ferberite (FeWO4) (P2/c), +2% uniaxial strain along [001] | PBE | magnetization M: 0.67 μB per atom
hcp cobalt metal | r²SCAN | magnetization M: 1.74 μB per atom; vs experimental value: saturation moment per atom 1.7 μB (hcp)
CrFePtPd (Pmm2, #25), under +1.12% shear between [001] and [010] | vdW-DF-cx | magnetization M: 0.00 μB per atom
VMn₂Sn (Ama2, #40) | r²SCAN (remark: doubtful) | magnetization M: 1.05 μB per atom
Cr₂CN (R3̄m, #166), (112̄0)-layered antiferromagnetic order | PBE | magnetization M: 0.00 μB per atom
RhCo (R-3m) | LDA | magnetization M: 1.01 μB per atom
CrMoO₆ (P4/mmm, #123) | PBE (remark: doubtful) | magnetization M: 0.04 μB per atom
CoAuIn₂ (Cmmm, #65), ε_biax = +3% in the (100) plane | PBE | magnetization M: 0.30 μB per atom
BaNiAl₄O₈ (Imm2, #44) | PBE+U | magnetization M: 0.14 μB per atom
Fe₂Co₃Ni₃ (Fmmm, #69), ε = -4.5% along [010], all other strain components zero | PBEsol | magnetization M: 1.46 μB per atom
CuMnSb (I-4m2) | LDA | magnetization M: 0.00 μB per atom
CuFeOSe (P3m1, #156) | PBE (remark: not the ground state) | magnetization M: 1.08 μB per atom
TaVO₄ (Cmmm, #65) | vdW-DF2 | magnetization M: 0.33 μB per atom
Pt₂Co₂₁B₆ (Fm3̄m, #225) | PBE | magnetization M: 0.88 μB per atom
NaAlMnO4 (P6222) | r²SCAN | magnetization M: 0.43 μB per atom
NiFe (C2/m, #12), ε_biax = -0.75% in the (001) plane | PBEsol | magnetization M: 1.57 μB per atom; vs experimental value: unstrained Fe0.5Ni0.5 (alloy, Fm-3m): saturation moment per atom 1.56 μB (single crystal, 300 K, disordered, volume magnetization)
rhombohedral perovskite lanthanum cobaltate | WC | magnetization M: 0.30 μB per atom; vs experimental value: LaCoO3 (phase not stated): saturation moment per atom 0.14 μB (epitaxial film under tensile strain)
MnFe₃N (P4/mmm, #123), under +4.5% shear between [001] and [110] | PBEsol | magnetization M: 1.66 μB per atom
V2ZrTiS8, sheet | PBE | magnetization M: 0.17 μB per atom
AgZnFeF₆ (P321, #150) | PBE+U | magnetization M: 0.18 μB per atom
Pd₂Ni₃ (C2/m, #12), spin-polarized, FM | PW91 | magnetization M: 0.55 μB per atom
Li6MnO4 (P42/nmc) | PBE+U | magnetization M: 0.46 μB per atom
CoHg5O6 (P3m1) | LAK | magnetization M: 0.27 μB per atom
Mn4N (Pm-3m) | r²SCAN | magnetization M: 2.82 μB per atom; vs experimental value: saturation moment per atom 0.194 μB
MoReS₄ (P6̄m2, #187), at 2 gigapascals | rev-vdW-DF2 | magnetization M: 0.00 μB per atom
BaCaMn₂O₆ (P6̄m2, #187) | LDA | magnetization M: 0.57 μB per atom
FeCoMn2 (F-43m), -2% biaxial strain in the (111) plane | PBE | magnetization M: 1.70 μB per atom
Mg₄LaFe (P6̄2m, #189) | PBE | magnetization M: 0.40 μB per atom
Gd₂Au₂GaBi (P6̄m2, #187) | PBEsol | magnetization M: 2.41 μB per atom
MnHgSeTe (P3m1) | PBEsol (remark: not the ground state) | magnetization M: 1.23 μB per atom
WReS₃Te (P3m1, #156), using the VReS₃Te cell parameters | LDA | magnetization M: 0.00 μB per atom
LiCoMn2O6 (C2/m) | PBE+U | magnetization M: 0.00 μB per atom